First-principles data

r2SCAN+rVV10 predicts that the (111) Cs2NaInCl6 surface (space group #225) has an ionisation energy of 6.05 eV.

hybrid DFT (HSE06) predicts that V3(PO4)2 (space group #212) has a ΔHf of -2.50 eV/atom.

DFT (r2SCAN) gives Co3AlSi4 (space group R-3m) a mass density of 5.36 g/cm3, a formation energy ΔEcp relative to the most competing phases of 36 meV/atom, an E_coh per atom of 4.97 eV/atom and an electronic DOS g(EF) of 0.34 per eV per atom.

r2SCAN+rVV10 gives ScZr2Ru4Bi (space group #139) a ΔHf of -0.52 eV/atom.